DFT results

We ran r²SCAN on B<sub>2</sub>AsSb (space group R3m, rhombohedral) (-1.5% uniaxial strain along [1-100]) and found that its a-axis length is 3.521 Å, its c-axis lattice parameter is 17.48 Å, its density ρ is 5.742 g cm⁻³, its mean NN distance is 2.111 Å, its smallest first-neighbour distance of arsenic is 2.057 Å and its distance from arsenic to the furthest atom in its first coordination sphere is 2.154 Å.
We ran GW (G0W0 from PBEsol) on Cs<sub>3</sub>In<sub>2</sub>I<sub>5</sub> (space group C2/m, monoclinic) and found that its calculated band gap is 3.36 eV.
When seleninyl difluoride (SeOF<sub>2</sub>) (space group P2<sub>1</sub>/m, monoclinic) is calculated with rVV10, the min. optical phonon freq. at Γ (imag. as negative) is 58.24 cm⁻¹.
We ran SevenNet-l3i5+D3(BJ) (machine-learned potential) on SeICl (space group P1, triclinic) and found that its min. optical phonon freq. at Γ (imag. as negative) is 31.29 cm⁻¹.
We ran r²SCAN on HfZrP<sub>2</sub>S<sub>2</sub> (space group Imm2, orthorhombic) and found that its electronic density of states near the Fermi level (within about 0.2 eV) is 0.160 states/eV per atom.
We ran PBEsol on TaZrCGe (space group P-6m2) (remark: without LO-TO splitting) and found that its ω<sub>max</sub>(Γ) is 611 cm⁻¹.
When strontium nitride fluoride (Sr<sub>2</sub>NF) (space group R-3m, rhombohedral) is calculated with rev-vdW-DF2, the calculated band gap is 1.47 eV.
When Zr2As (space group P4/nmm) is calculated with r²SCAN+rVV10, the electronic density of states near the Fermi level (within about 0.2 eV) is 0.545 states/eV per atom.
We ran HSE06 on InNiSn (space group P4<sub>2</sub>/mmc, tetragonal) (remark: without LO-TO splitting) and found that its ω<sub>max</sub>(Γ) is 198 cm⁻¹.
When HfZrSi<sub>2</sub>O<sub>8</sub> (space group I-4, tetragonal) (-1.2% biaxial strain in the (001) plane) is calculated with HSE06+BSE, the E<sub>b</sub> (lowest direct exciton) is 0.902 eV, the energy of the lowest optically active exciton is 5.498 eV and the 589 nm refractive index with excitonic contributions included is 2.082.
When magnesium thioaluminate (MgAl<sub>2</sub>S<sub>4</sub>) (space group P-42m, tetragonal) is calculated with HSE06 (remark: without LO-TO splitting), the ω<sub>max</sub>(Γ) is 495 cm⁻¹.
We ran TPSS on CaTiZnGa (space group F-43m, cubic) and found that its volume per atom is 19.1 Å^3/atom.
We ran PBEsol on CdZn3Te4 (space group R3m) (+1.5% uniaxial strain along [11-20]) and found that its c-axis lattice parameter is 42.80 Å, its density ρ is 5.747 g cm⁻³, its mean NN distance is 2.647 Å, its smallest first-neighbour distance of zinc is 2.622 Å, its distance from zinc to the furthest atom in its first coordination sphere is 2.664 Å and its mean strain normal to the load axis is -0.444 %.
When Zr<sub>3</sub>S<sub>4</sub>Te<sub>2</sub> (space group P-3m1, trigonal) (+1% biaxial strain in the (0001) plane, other dimensions held) is calculated with r²SCAN+rVV10, the mean NN distance is 2.648 Å, the smallest first-neighbour distance of tellurium is 2.913 Å and the distance from tellurium to the furthest atom in its first coordination sphere is 2.913 Å.
We ran PBEsol on CaPt<sub>2</sub>SiGe (space group I4mm, tetragonal) (remark: without LO-TO splitting) and found that its ω<sub>max</sub>(Γ) is 365 cm⁻¹.
We ran r²SCAN on Sc<sub>2</sub>In<sub>3</sub>N<sub>5</sub> (space group Imm2, orthorhombic) and found that its hole effective mass (harmonic mean over directions) is 0.718 m_0.
We ran r²SCAN on LiTaTe2 (space group P63/mmc) and found that its average electron effective mass is 0.45 m_0.
When Cd<sub>2</sub>HfO<sub>4</sub> (space group C2/m, monoclinic) is calculated with HSE06, the volume per atom is 14.1 Å^3/atom.
We ran PBEsol on Ta<sub>4</sub>Nb<sub>2</sub>Mo<sub>3</sub>W<sub>3</sub> (space group I4/mmm, tetragonal) and found that its bulk modulus B<sub>0</sub> is 251 GPa.
When SrLi<sub>2</sub>Te<sub>2</sub> (space group I4/mmm, tetragonal) is calculated with vdW-DF3-opt2, the formation energy is -1.27 eV per atom.
When MgTi2C (space group R3m) is calculated with HSE12, the min. optical phonon freq. at Γ (imag. as negative) is 114.6 cm⁻¹.
We ran PBEsol on Sr<sub>2</sub>Mg<sub>2</sub>HfScPd<sub>4</sub> (space group C222, orthorhombic) and found that its volume per atom is 22.3 Å^3/atom.
When AlGa<sub>3</sub>Se<sub>4</sub> (space group C2, monoclinic) is calculated with PBEsol, the volume per atom is 23.5 Å^3/atom.
When CsCl-type LiHg is calculated with PET-OMAD-S (machine-learned potential), the G<sub>H</sub> is 16.74 GPa, the Young's modulus (Voigt–Reuss–Hill average) is 43.76 GPa, the elastic tensor component C<sub>11</sub> is 45.55 GPa, the elastic tensor component C<sub>12</sub> is 33.97 GPa, the elastic tensor component C<sub>44</sub> is 32.85 GPa and the ν (Hill average) is 0.307.
When CaSc3 (space group P-6m2) is calculated with PBEsol, the min. optical phonon freq. at Γ (imag. as negative) is 54.57 cm⁻¹.
When Hg<sub>6</sub>S<sub>5</sub>Se (space group P31m, trigonal) is calculated with HSE06, the calculated smallest valence-to-conduction band gap at the same k-point is 0.374 eV.
We ran SOGGA11 on orthorhombic zinc germanium dinitride (space group Pna2<sub>1</sub>, orthorhombic) (+0.75% biaxial strain in the (001) plane) and found that its energy difference ΔE with respect to the unstrained lattice is 1.293 meV per atom and its mean in-plane stress (negative in compression) is 2.798 GPa.
We ran PBEsol on Pb<sub>4</sub>CaTe<sub>5</sub> (space group I4/mmm, tetragonal) and found that its bulk modulus B<sub>0</sub> is 44 GPa.
We ran PET-OMAD-S (machine-learned potential) on Ca<sub>3</sub>AlN<sub>3</sub> (space group P4/mmm, tetragonal) and found that its volume per atom is 15.8 Å^3/atom.
When W2TiMoS8 (space group Pmm2) is calculated with HSE03, the electronic density of states near the Fermi level (within about 0.4 eV) is 0.198 states/eV per atom.
We ran r²SCAN on Y2MnRu3Si4 (space group C222) and found that its net magnetization is 0.26 μB per atom.
We ran PET-OMat-S (machine-learned potential) on In<sub>3</sub>Ga<sub>2</sub>AlSb<sub>6</sub> (space group Pmm2, orthorhombic) and found that its Debye temperature (elastic) is 211.7 K.